Simulation summary

(1 0 1)-oriented tetragonal La$_3$BiO$_2$ surface (I4/mmm) by r2SCAN+rVV10 => E$_{surf}$ 0.88 J m⁻²
(1 1 0)-oriented monoclinic Tl$_8$Ti$_8$W$_7$TeO$_{40}$F$_8$ surface (C2) by r2SCAN meta-GGA => E$_{surf}$ 0.71 J m⁻²
(2 1 1)-oriented cubic Nb$_3$Sn surface by r2SCAN meta-GGA => E$_{surf}$ 1.97 J m⁻²
(0 1 0)-oriented orthorhombic ordered TlSe$_{0.5}$S$_{0.5}$ surface (Fmmm) by r2SCAN meta-GGA => E$_{surf}$ 0.16 J m⁻²
Sr7In3N2 (Cmmm), (041) surface by r2SCAN meta-GGA => E$_{surf}$ 0.60 J m⁻²
La8NbV7O32 (P1), (100) surface by r2SCAN meta-GGA => E$_{surf}$ 0.56 J m⁻²
(01-15)-oriented rhombohedral In$_2$Ti$_5$N$_3$ surface (R-3m) by r2SCAN meta-GGA => E$_{surf}$ 1.59 J m⁻²
Na3LiGa4Se6 (C2/m), (10-1) surface by r2SCAN+rVV10 => E$_{surf}$ 0.43 J m⁻²
Al12Si (Im-3), (310) surface by r2SCAN meta-GGA => E$_{surf}$ 0.88 J m⁻²
Ca2In (Pnma), (100) surface by DFT (PBEsol) => E$_{surf}$ 0.66 J m⁻²
(1 -3 1)-oriented triclinic Zr$_{15}$SnO$_{32}$ surface (P1) by r2SCAN meta-GGA => E$_{surf}$ 1.36 J m⁻²
(1 1 1)-oriented tetragonal Ti$_3$Mn$_2$Rh surface (P4/mmm) by r2SCAN meta-GGA => E$_{surf}$ 2.30 J m⁻²
(1 1 1)-oriented monoclinic BaAu$_2$Sb$_2$ surface (P2$_1$/m) by r2SCAN+rVV10 => E$_{surf}$ 0.71 J m⁻²
(0 0 1)-oriented tetragonal Sc$_2$Mg$_2$Pd surface (I4/mmm) by r2SCAN meta-GGA => E$_{surf}$ 0.81 J m⁻²
Na3LiWO5 (P-1), (011) surface by r2SCAN meta-GGA => E$_{surf}$ 0.62 J m⁻²
A15 Zr3Sn (Pm-3n), (100) surface by r2SCAN meta-GGA => E$_{surf}$ 1.56 J m⁻²
(2 0 -1)-oriented monoclinic Ga$_3$SbTe$_3$ surface (Cm) by r2SCAN+rVV10 (remark: may be polar) => E$_{surf}$ 0.51 J m⁻²
Bi24PtSb7S48 (P1), (010) surface by r2SCAN+rVV10 => E$_{surf}$ 0.32 J m⁻²
C6O3N6 (P63/m), (12-31) surface by r2SCAN+rVV10 => E$_{surf}$ 0.13 J m⁻²
Cu7V6O19 (P-1), (001) surface by r2SCAN+U+rVV10 => E$_{surf}$ 0.77 J m⁻²
(1 0 1)-oriented monoclinic Y$_2$Ge$_2$O$_7$ surface (P2$_1$/m) by r2SCAN+rVV10 => E$_{surf}$ 1.11 J m⁻²
(10-17)-oriented rhombohedral Pt$_9$Ag$_{17}$Si surface (R3m) by r2SCAN meta-GGA => E$_{surf}$ 1.23 J m⁻²
(2 1 0)-oriented murdochite-type Ni$_6$MnO$_8$ surface by r2SCAN+U => E$_{surf}$ 1.77 J m⁻²
(2 1 1)-oriented Heusler CuAuZn$_2$ surface (Fm-3m) by r2SCAN meta-GGA => E$_{surf}$ 1.11 J m⁻²
(1 -1 1)-oriented triclinic Ag$_8$Cd$_{15}$Ga$_8$SnS$_{32}$ surface (P1) by r2SCAN meta-GGA => E$_{surf}$ 0.38 J m⁻²
(0 1 0)-oriented orthorhombic ThFe$_2$Co$_3$ surface (Cmmm) by r2SCAN meta-GGA => E$_{surf}$ 1.79 J m⁻²
(2 0 1)-oriented orthorhombic ScRuB$_2$ surface (Pnma) by r2SCAN meta-GGA => E$_{surf}$ 2.54 J m⁻²
Ag3GeTe4 (I-42m), (100) surface by r2SCAN+rVV10 (remark: perhaps lowered by a distortion) => E$_{surf}$ 0.37 J m⁻²
(3 1 1)-oriented cubic Mn$_{15}$Ni$_{16}$Ru surface (Fm-3m) by r2SCAN meta-GGA => E$_{surf}$ 2.25 J m⁻²
(21-30)-oriented 2H delafossite CuCoO$_2$ surface, non-spin-polarized by DFT (PBEsol) => E$_{surf}$ 1.50 J m⁻²
(3 1 1)-oriented orthorhombic MgAgAl surface (Amm2) by r2SCAN meta-GGA => E$_{surf}$ 0.97 J m⁻²
TmFe3Si2(10-10) surface (P6/mmm, no. 191) by r2SCAN meta-GGA => E$_{surf}$ 2.09 J m⁻²